Calculated properties

Formula  Theory  Largest spin moment on one atom [μB]
antiperovskite Co3InN  HSE  1.155